Calculations on reacted BCl3 (split into BCl2 (on O) and Cl (on Si)) on amorphous SiO₂ surface at a coverage of 4.1 F atoms per nm² (surface coverage 0.69 nm⁻²) with r²SCAN on r²SCAN+rVV10 geometries (remark: one small patch, and a learned potential made the glass; the surface is metastable, as it has a lower form; other products may be lower) yield a change in vacuum level on adsorption (after minus before) of -0.06 eV.

Calculations on an isolated pair of neutral B and Br atoms (lowest electronic state found, classical scattering by the repulsive part of the potential, Br striking B at rest, by laboratory energy) with scalar-relativistic r²SCAN (remark: not checked against measurements) yield a nuclear stopping cross-section ε_n at an incident energy of 839 eV of 416 eV Å², a nuclear stopping cross-section ε_n at an incident energy of 2518 eV of 661 eV Å², a nuclear stopping cross-section ε_n at an incident energy of 8392 eV of 971 eV Å² and a nuclear stopping cross-section ε_n at an incident energy of 25175 eV of 1170 eV Å².

With LDA, we obtain for La,Ta-codoped polar orthorhombic Hf₀.₅Zr₀.₅O₂ (Pca2₁) with 3.12% La and 3.12% Ta on the cation sites (zero external stress, one Hf₁₅Zr₁₅LaTaO₆₄ SQS supercell, one domain, index 1 for the long axis and 3 for the polar axis, pointing along P relative to fluorite) (remark: not checked against measurements) a C11 of 398 GPa, a C22 of 400 GPa, a C33 of 372 GPa, a C23 of 137 GPa, a C13 of 127 GPa and a C12 of 165 GPa.

Calculations on O atom loss from gaseous CrO₂Br₂ to form CrOBr₂ with CCSD(T)//ωB97X-D3(BJ) (remark: not checked against measurements; some of this molecule's thresholds have a large triples correction; spin-contaminated) yield a D_0 of 4.54 eV.

With HSE06 on r²SCAN geometries, we obtain for an O atom (bonded to 2 In and 2 Zn; 3.25 Å from the defect) at an O vacancy holding two H (charge 0; as two H on metals; the missing O was bonded to 2 In and 2 Zn; nearest metals Zn at 2.1 Å, Zn at 2.2 Å, In at 2.2 Å, In at 2.5 Å and Zn at 3.5 Å) in amorphous indium gallium zinc oxide with an atomic ratio of In:Ga:Zn = 1:1:2 (remark: such values missed their lab check; a learned potential made the glass) an oxygen-17 quadrupolar coupling C_Q of -1.37 MHz.

With r²SCAN molecular dynamics, we obtain for one impact of a neutral 25 eV Ar atom on monolayer of MoS2 (incident along the normal, on a line that passes 1.44 Å from S at the top and 1.89 Å from S at the top, slab at 0 K, at the moment of the greatest force on the projectile) (remark: one trajectory, not a mean) a force on the bombarding species of 15.2 eV/Å, a distance from the impinging particle to its closest sulfur neighbor of 1.88 Å, a projectile depth below the topmost host atom (negative if above) of -0.84 Å and a kinetic energy of the projectile of 13.08 eV.

With HSEsol, we obtain for As at a substitutional site paired with As at a substitutional site in elemental silicon (Si) (most stable configuration of each charge state) (remark: the pair may not be bound) a relaxation volume in charge state +1 with the Fermi level at the valence band maximum of 5.5 Å3, a relaxation volume in charge state +1 with the Fermi level at the conduction band minimum of 2.7 Å3, a dΔE_f/dε for (001) in-plane biaxial strain (positive in tension), q = +1, ε_F = 0 at the VBM of -42 meV/%, a lowest slope of formation energy vs. tensile strain among defect orientations, uniaxial stress along [110], charge +1, Fermi level at the valence band maximum of -51 meV/% and an upper limit over orientations of the formation energy vs. tensile strain slope, uniaxial stress along [110], charge +1, Fermi energy at the valence band edge of 11 meV/%.

With PBE0-D3(BJ)/SMD//B3LYP-D4, we obtain for H₂O₂-mediated Si–O bond scission in the SiO₂ model cluster Si(OSiH₃)F₂-OSiH₃ in water without cleavage of the etchant's O–O bond (3 extra explicit H2O, [etchant] = 1 M, associative alternative to the lowest pathway found) (remark: this method missed its lab check) an activation free energy at 25 °C (largest rise from the reactants or any earlier minimum) of 82.5 kJ mol⁻¹.

With r²SCAN+rVV10, we obtain for La in place of Hf at the 180° domain wall on (010) in polar orthorhombic (Pca21) Hf0.5Zr0.5O2 (with the tetragonal pattern kept and the polar layers in register, cations ordered in planes that alternate along c, at -2% biaxial strain across the polar axis, charge -1, defect at (0, 0, 0) of the non-polar parent's cell, one defect per 53 Å² of wall) a distance from La to its nearest bonded neighbour at the lowest-energy domain-wall site of 2.28 Å, a net atomic charge of La from Bader analysis, most stable site at the DW of 2.13 e, a shortest lanthanum bond in the energetically preferred domain of 2.21 Å and a Bader charge on La in the energetically favoured domain of 2.13 e.

With r²SCAN ΔSCF on r²SCAN+rVV10 geometries, we obtain for a C atom (in CH3; bonded to 3 H, and to 3 Ru of the surface) of reacted Pt(MeCp)Me3 (split into C2H6Pt (on Ru), C6H7 (on Ru) and CH3 (on Ru)) on adsorbate-free Ru(0001) (surface coverage 0.99 nm⁻²) (remark: its lab check passed, but had no case like this; other products may be lower) a C 1s BE (vs. E_F, one-point calibration to experiment) of 284.21 eV.

Calculations on MgIn3 (space group Pm-3m) with r2SCAN (remark: not checked against measurements) yield a fraction of the total Fermi surface area in closed electron pockets of 69 % and a closed hole pocket share of the Fermi surface area of 31 %.

Calculations on interstitial O in MgO (space group Fm-3m) (charge +1, spin 1/2, about C2h symmetry) with HSE06 yield a total magnesium spin population of -0.01 electrons and a total oxygen spin population of 1.01 electrons.

With LAK on r²SCAN geometries, we obtain for a Zn atom (bonded to 4 O; 3.95 Å from the defect) at an O vacancy holding one H (charge +1; as H on metal; the missing O was bonded to 3 In and 1 Ga; nearest metals Ga at 1.9 Å, In at 2.3 Å, In at 2.4 Å, In at 2.5 Å and In at 3.0 Å) in InGaZnO₄ (amorphous, low density, 5.53 g/cm³) (remark: such values missed their lab check; a learned potential made the glass) an electric quadrupole interaction constant C_Q(⁶⁷Zn) of -24.2 MHz.

With HSE06+rVV10 on r²SCAN+rVV10 geometries, we obtain for single Zr atom on freestanding monolayer h-BN with one N vacancy (remark: not checked against measurements; a trap on the path costs more to leave) a permeation barrier through the sheet from the upper side, relative to the adsorption site where the atom lands of 3.21 eV and an E_a for penetration of the sheet from below, from the landing site of 3.21 eV.

With RPBE//r²SCAN+rVV10, we obtain for the etch step *MoO2F + *F → MoO2F2(g) (the Mo is an adatom, and takes F from the terrace) on Mo(110) with 8.0 F per nm² on its terrace (1.12 nm² cell) (remark: not checked against measurements; the products lie above the transition state; the saddle covers only part of the step; the saddle may be that of another motion) a barrier height above an intermediate of 0.39 eV and a highest overall barrier between any state and a later state, with the desorption step counted of 1.45 eV.

Calculations on H added to a Ga vacancy near the interface of amorphous HfO₂ on amorphous InGa₃Zn₂O₈ (at a depth of 3.0 Å in amorphous InGa₃Zn₂O₈ from interface 1) with r2SCAN (remark: one site in one model; the glass itself may hold the carrier; the passivant doesn't stay bonded at the defect; includes a wider rearrangement of the stack; its depth differs with its charge; the same calculation in HSE06 missed its lab check) yield a trap energy E_T − E_V for the +1/-2 transition, with respect to the a-InGa₃Zn₂O₈ valence band of 1.10 eV.